Calculated properties

Task: estimate the DFT (r2SCAN) result for an In atom (bonded to 5 O; to 6 O without the defect; 2.46 Å from the defect) at an O vacancy (charge 0; the missing O was bonded to 4 In; nearest metals In at 2.0 Å, In at 2.2 Å, In at 2.5 Å, In at 2.5 Å and In at 3.4 Å) in amorphous-phase In2O3 (remark: not checked against measurements; a learned potential made the glass; it may ionize in a larger cell; with the core hole its sign may differ).
Answer: initial-state In 1s binding-energy shift (relative to its element's mean in the defect-free film) 0.15 eV and initial-state In 1s binding-energy shift (relative to the same atom without the defect) 0.53 eV

Q: What does PBEsol ΔSCF on r2SCAN+rVV10 geometries give for a surface F atom (bonded to Al, and to Al of the adsorbate; 0.1 Å below the adsorbate-free surface's top heavy atom) beside intact adsorbed AlMe2Cl on AlN(0001) with a 3:4 ratio of adsorbed F to top-layer Al (1.00 nm⁻² coverage) (remark: its lab check passed, but had no case like this; the slab has an unscreened polarization field; the slab's own field lowers the top's lines by roughly 0.55 eV against the substrate's; at best metastable, as a reacted form is lower; a bond of the surface opens)?
A: The core-level F 1s binding energy (from the vacuum level of the adsorbate-free surface, calibrated to one measured line) is 693.42 eV.

Q: What does r2SCAN ΔSCF on r2SCAN+rVV10 geometries give for a C atom (bonded to 3 H and N; one of 6 alike) of intact adsorbed ZrCp(NMe2)3 on hydroxylated (-111) surface of monoclinic ZrO2 with 4.5 bridging OH groups per nm² (0.75 nm⁻² coverage) (remark: not checked against measurements; partly dissociated, with a bond stretched by over 18%; a bond of the surface opens)?
A: The core-level C 1s binding-energy shift (relative to C bonded to 3 H and N in gaseous ZrCp(NMe2)3) is -1.14 eV, the initial-state part of the C 1s shift (relative to C bonded to 3 H and N in gaseous ZrCp(NMe2)3) is 0.15 eV and the final-state (screening) part of the C 1s shift (relative to C bonded to 3 H and N in gaseous ZrCp(NMe2)3) is -1.29 eV.

Task: estimate the r2SCAN+rVV10 result for charge-compensated Al/Si co-doped polar orthorhombic ZrO2 (Pca2_1) with Al on 6.25% and Si on 3.12% of cation sites and vacancies on 1.56% of O sites (zero stress, one Zr29Al2SiO63 SQS supercell, best unconstrained minimum-energy path found for switching 32 f.u.) (remark: not checked against measurements; the polar phase is strongly distorted).
Answer: switching barrier 74.0 meV per formula unit